First-principles data

LDA predicts that Ni_{Si} in tetragonal Sc4SiTe3 (space group I4/mmm) (1 out of 4) (remark: doubtful: it includes the strain energy of another functional's geometry) has an energy of substitution of 1.52 eV.

r²SCAN gives Cu_{Mg} in orthorhombic Sr4Mg3 (space group Cmmm) (1 out of 12) an energy of substitution of 0.87 eV.

r²SCAN gives Sn substituting for Si (5-fold site) in BaPdSi3 (space group I4mm) (1 in 15) an energy of substitution of -0.11 eV.

MACE-MPA-0 (machine-learned potential) predicts that Cl_{S} (site 2 of 2) in monoclinic Ca2Y3S6 (space group C2/m) (1 out of 18) has an energy of substitution of 0.77 eV.

OFR2 predicts that Mn_{Mo} (site 6 of 7) in orthorhombic Nb3Mo13 (space group Amm2) (1 out of 26) (remark: doubtful: it includes the strain energy of another functional's geometry) has an energy of substitution of 0.61 eV.

r2SCAN+rVV10 gives Mo_{Pb} in rock-salt lead selenide (1 out of 16) (remark: doubtful) an energy of substitution of 2.30 eV.

rVV10 gives Si_{Bi} (site 2 of 3) in monoclinic Bi3InSe6 (space group Cm) (1 out of 9) an energy of substitution of 1.12 eV.

SevenNet-l3i5 (machine-learned potential) gives Br_{Cl} in orthorhombic Ag2ClF2 (space group Fddd) (1 out of 6) an energy of substitution of 0.03 eV.

SevenNet-l3i5 (machine-learned potential) predicts that Pb_{Ta} in rhombohedral TaMo6 (space group R-3) (1 out of 5) has an energy of substitution of 2.52 eV.

SevenNet-0+D3(BJ) (machine-learned potential) predicts that Cd_{As} in tetragonal niobium arsenide (space group I41md) (1 out of 18) has an energy of substitution of 2.53 eV.

vdW-DF3-opt1 gives Au_{Cu} in wurtzite-stannite MgCu2SiSe4 (1 out of 8) (remark: doubtful: it includes the strain energy of another functional's geometry) an energy of substitution of 0.65 eV.

r²SCAN gives W_{Ta} in tetragonal Ta2Co (space group I4/mcm) (1 out of 16) an energy of substitution of 0.38 eV.

optPBE-vdW predicts that Li_{Zn} in rhombohedral Hg3ZnSTe3 (space group R3m) (1 out of 4) (remark: doubtful: it includes the strain energy of another functional's geometry) has an energy of substitution of -0.48 eV.

r²SCAN predicts that Sr_{Ba} (18-fold site) in hexagonal Ba3Ga5 (space group P63/mmc) (1 out of 12) has an energy of substitution of 0.33 eV.

LDA gives Mo substituting for Ti in Ti3Al (space group P63/mmc) (1 in 18) (remark: doubtful: it includes the strain energy of another functional's geometry) an energy of substitution of 0.16 eV.

HSE predicts that Rh substituting for Ti in delta′-Ti2N (space group I41/amd) (1 in 20) has an energy of substitution of 2.14 eV.

GGA-PBEsol gives Ag substituting for Pt (site 2 of 2) in La3IrPt2 (space group C2/m) (1 in 12) (remark: doubtful) an energy of substitution of 1.96 eV.

HSE gives Ba_{Sr} in monoclinic Sr2Ca3LaTe6 (space group C2/m) (1 out of 6) an energy of substitution of -0.05 eV.

GGA-PBEsol gives Ga_{Ge} in tetragonal BaAl2Ge2 (space group I4/mmm) (1 out of 10) an energy of substitution of 0.27 eV.

SevenNet-l3i5 (machine-learned potential) predicts that Cu_{Ni} (6-fold site) in monoclinic Sr2CaNi7B2 (space group C2/m) (1 out of 21) has an energy of substitution of 0.00 eV.

MACE-MPA-0 (machine-learned potential) predicts that Pt_{Ti} in β-Ti3Au (space group Pm-3n) (1 out of 24) has an energy of substitution of -1.14 eV.

GGA-PBEsol gives Fe_{Ir} in Cu3Au-type TaIr3 (1 out of 24) an energy of substitution of 0.82 eV.

BEEF-vdW predicts that Br_{S} in tetragonal NiRh2S4 (space group I41/amd) (1 out of 16) (remark: doubtful: it includes the strain energy of another functional's geometry) has an energy of substitution of 0.48 eV.

r²SCAN gives Ru_{Rh} (site 2 of 3) in orthorhombic La2Rh4NiAs3 (space group C222) (1 out of 12) an energy of substitution of 0.32 eV.